When a surface Hf atom (bonded to 6 O, and to N of the adsorbate; 2.9 Å below the adsorbate-free surface's top heavy atom) beside intact adsorbed Mo(NMe2)4 on amorphous HfO2 with 6.7 OH per nm² (coverage 0.84 per nm²) is calculated with HSE06 ΔSCF on r²SCAN+rVV10 geometries (remark: its lab check passed, but had no case like this; one small patch, and a learned potential made the glass; a lower magnetic state wasn't used; at best metastable, as a reacted form is lower; less sure, as electrons probably drifted into a level that the hole pulls down; less sure for a transition metal in a compound), the Hf 4f7/2 BE shift from the substrate signal is 0.45 eV.